At the r2SCAN level, Ru solute at the Σ19(116)[1-10] symmetric tilt GB in bcc Mo (with 1.63 solute atoms per square nanometre) (remark: this method missed its lab check) shows an energy change on moving the solute from its most stable bulk Mo site to the most stable segregation site (negative if bound) of -1.17 eV.

At the PBEsol on rescaled r2SCAN geometries level, a free-standing 0.84 nm thick (001) film of NiSi (Pnma) (12 atomic layers, both faces Si-terminated and cut 0.59 Å above the next Ni layer, with 5.9 O atoms/nm² adsorbed in an ordered layer on the top face, 300 K, current along [010]) (remark: not checked against measurements) shows a ballistic conductance per unit width at E − E_F = -0.2 eV of 4.48 G₀/nm, a ballistic conductance per unit width at E − E_F = -0.1 eV of 4.94 G₀/nm, a ballistic conductance per unit width at E − E_F = +0.1 eV of 5.87 G₀/nm and a ballistic conductance per unit width at E − E_F = +0.2 eV of 6.10 G₀/nm.

According to r2SCAN+rVV10, a rearranged form of bare β-Si3N4(0001), after replacing 2 N by 3 O at 1.3 places per nm² (cell area 1.50 nm²) (remark: a rebuilt layer, which a real surface needn't reach) has a number of broken back bonds per cell of 3.

According to r2SCAN+rVV10 with PBEsol's Born charges and ε∞, an anatase cell of 16 TiO2 units in which aluminum replaces 1 of the titanium atoms and chlorine replaces 1 of the oxygen atoms (space group P1, lowest-energy configuration sampled, fully relaxed at zero pressure, a ≤ b in the parent anatase frame, single domain, strain held fixed, 0 K) (remark: this method missed its lab check; the cell is polar, so this may be a frozen ferroelectric's response) has a static relative permittivity ε_r (lowest principal value) of 26.6, a middle principal value of the diagonalised static permittivity tensor of 48.6 and a largest principal zero-frequency dielectric constant of 94.2.

According to HSE06, V_N near the Si3N4/Si(001) interface (Si side of interface 2, 0.5 Å in, site bound to 3 Si) (remark: one site in one model) has an integrated spin density in charge state -1 of 0.00 μ_B and a d_min(Si–Si) across the vacancy, q = -1 of 2.35 Å.

According to HSE06, Rh on Pt's site in free-standing monolayer 1T-PtS2 (remark: such values missed their lab check) has a (+1/0) donor level above the valence band of -0.13 eV, a (+1/0) donor level below the conduction band of 2.82 eV, a charge-state transition energy E(+1/0) on the absolute vacuum scale of -7.15 eV, a (0/-1) acceptor level above the valence band of 0.86 eV, a (0/-1) acceptor level below the conduction band of 1.83 eV and a charge-state transition energy E(0/-1) on the absolute vacuum scale of -6.16 eV.

According to PBE0-D3(BJ)//ωB97X-D3(BJ), dissociative electron attachment to gas-phase SiH(NH2) producing SiH⁻ and NH2 (remark: not checked against measurements) has a 0 K thermochemical threshold energy of 3.06 eV.

According to PBE0-D3(BJ) on r2SCAN+rVV10 geometries, the reaction Si-Si + NH3 → Si-NH2 + H-Si of one molecule with one Si-Si bond in amorphous Si40C44H60 (SiC:H, [H] = 42 at.%) (one typical scissile bond of 2.31 Å, first coordination shell of the attacked Si: 1 H, 2 C, 1 Si, of the leaving Si: 2 C, 2 Si at 103°, 113° and 114° from the bond) (remark: barely checked against measurements; the glass is a bond-switching model; other bonds change too; probably about 0.2 eV too low, to judge by coupled cluster on molecules) has a transition-state energy relative to the gas-phase molecule and pristine glass of 2.95 eV and an E_TS − E(lowest state of the molecule beside the bond) of 3.05 eV.

According to r2SCAN, an O atom (bonded to 3 In and 1 Ga; 2.95 Å from the defect) at interstitial H (charge -1; as a hydroxyl; nearest metals Ga at 2.5 Å, Ga at 2.7 Å, In at 2.7 Å, Zn at 2.7 Å and Ga at 2.8 Å) in glassy InGaZnO4 (remark: not checked against measurements; a learned potential made the glass; it may ionize in a larger cell; metals trap two of the electrons, and in HSE06 such forms are almost never as stable as charge +1; includes a lasting rearrangement of the glass; without the cell's charged background, about 0.2 eV higher per unit of positive charge; with the core hole its sign may differ) has an initial-state ΔBE(O 1s) vs. the O mean in the defect-free film of 0.06 eV and an O 1s binding energy shift in the initial-state approximation, relative to the same atom without the defect of -0.19 eV.

According to harmonic transition-state theory on RPBE//rev-vdW-DF2, decomposition of adsorbed CH3C(C)O to adsorbed CH3CO and adsorbed atomic carbon on the Ru(0001) surface has a log10 of the rate constant of the forward reaction in s⁻¹ at 200 °C of 7.6, a log10 of the rate constant of the forward reaction in s⁻¹ at 300 °C of 8.5, a log10 of the rate constant of the forward reaction in s⁻¹ at 400 °C of 9.1 and a log10 of the backward rate constant in site⁻¹ s⁻¹ at 300 °C and unit coverages of 6.5.

At the B3LYP-D4/C-PCM with 12 explicit outer waters level, [Fe(H3SiO4)(OH)(H2O)4]+ in aqueous media (octahedral, sextet, ligand bound by 1 O, protonated at O ×3; ligand, in any protonation state: silicate) shows a mean Fe–O_ligand bond distance of 1.874 Å, a mean bond length ⟨Fe–OH⟩ of 1.922 Å, an average iron–water bond length of 2.154 Å, a no. of H-bonds donated to outer H₂O of 9 and a no. of H-bonds accepted from outer H₂O of 6.

At the ωB97M-V//ωB97X-D3(BJ) level, the gas-phase dissociation ZrCl4(thf)⁻ → ZrCl4⁻ + THF (thf: tetrahydrofuran) (remark: not checked against measurements) shows an energy of dissociation at 0 K of 0.55 eV.